## CrV2Te4 [Cm]
r2SCAN+rVV10 results
net spin moment: 1.15 μ_B/atom